Computed values

crystal, system, method, remark, result
amorphous InGaZnO₄ quenched at 270 K/ps, "O atom (bonded to 1 In, 1 Ga and 1 Zn; 3.13 Å from the defect) at an O vacancy (charge +2; the missing O was bonded to 2 Ga and 1 Zn; nearest metals Ga at 2.1 Å, Ga at 2.7 Å, Zn at 2.7 Å, Ga at 3.4 Å and Zn at 3.9 Å)", HSE06 on r2SCAN geometries, such values missed their lab check; a learned potential made the glass, C_Q(¹⁷O) 4.78 MHz
amorphous In-Ga-Zn oxide (In:Ga:Zn = 10:1:1), "O atom (bonded to 4 In; 3.53 Å from the defect) at interstitial H (charge +1; as a hydroxyl; nearest metals In at 2.7 Å, In at 2.7 Å, In at 2.8 Å, In at 2.8 Å and In at 2.9 Å)", HSE06 on r2SCAN geometries, such values missed their lab check; a learned potential made the glass, C_Q(¹⁷O) 2.17 MHz
amorphous 1:2:1 indium-gallium-zinc oxide, "O atom (bonded to 1 In, 1 Ga and 2 Zn; 2.68 Å from the defect) at an O vacancy (charge +2; the missing O was bonded to 1 In, 1 Ga and 1 Zn; nearest metals Zn at 2.1 Å, Ga at 2.7 Å, In at 2.9 Å, Zn at 3.4 Å and Ga at 3.5 Å)", HSE06 on r2SCAN geometries, "such values missed their lab check; a learned potential made the glass; includes a lasting rearrangement of the glass; the sign means little, as η is near 1", C_Q(¹⁷O) -2.55 MHz
amorphous ternary oxide containing indium and zinc in a mole ratio of 1 to 3, "O atom (bonded to 1 In and 4 Zn at 2.04 to 2.45 Å), defect-free, quenched sample 2", DFT (r2SCAN), such values missed their lab check; a learned potential made the glass, C_Q(¹⁷O) -3.01 MHz; asymmetry parameter of the nuclear quadrupole interaction 0.65
amorphous 1:3:2 indium-gallium-zinc oxide, "O atom (bonded to 2 Ga and 1 Zn; 2.64 Å from the defect) at an O vacancy holding one H (charge -1; as H on metal; the missing O was bonded to 3 Ga; nearest metals Ga at 1.4 Å, In at 2.1 Å, Zn at 2.4 Å, Ga at 3.3 Å and Ga at 3.4 Å)", LAK on r2SCAN geometries, "such values missed their lab check; a learned potential made the glass; metals trap two of the electrons, and in HSE06 such forms are almost never as stable as charge +1", C_Q(¹⁷O) 4.38 MHz
amorphous In-Zn oxide (In:Zn = 1:1), "O atom (bonded to 2 In and 1 Zn; 2.89 Å from the defect) at interstitial H (charge -1; as a hydroxyl; nearest metals Zn at 2.4 Å, Zn at 2.5 Å, In at 2.5 Å, In at 2.6 Å and In at 2.7 Å)", HSE06 on r2SCAN geometries, "such values missed their lab check; a learned potential made the glass; it may ionize in a larger cell; metals trap two of the electrons, and in HSE06 such forms are almost never as stable as charge +1; includes a lasting rearrangement of the glass", C_Q(¹⁷O) 4.24 MHz
amorphous Ga2O3, "O atom (bonded to 3 Ga; 3.76 Å from the defect) at an O vacancy holding one H (charge -1; as H on metal; the missing O was bonded to 3 Ga; nearest metals Ga at 1.7 Å, Ga at 1.9 Å, Ga at 2.2 Å, Ga at 2.7 Å and Ga at 3.2 Å)", DFT (r2SCAN), "such values missed their lab check; a learned potential made the glass; metals trap two of the electrons, and in HSE06 such forms are almost never as stable as charge +1", C_Q(¹⁷O) 6.08 MHz; asymmetry parameter of the nuclear quadrupole interaction 0.17
amorphous In-Ga-Zn oxide (In:Ga:Zn = 1:1:2), "O atom (bonded to 2 Ga and 1 Zn; 2.84 Å from the defect) at an O vacancy holding one H (charge +1; as H on metal; the missing O was bonded to 2 Ga and 1 Zn; nearest metals Ga at 1.8 Å, Ga at 2.1 Å, Ga at 3.2 Å, Zn at 3.4 Å and Zn at 3.4 Å)", LAK on r2SCAN geometries, such values missed their lab check; a learned potential made the glass; includes a lasting rearrangement of the glass, C_Q(¹⁷O) -5.30 MHz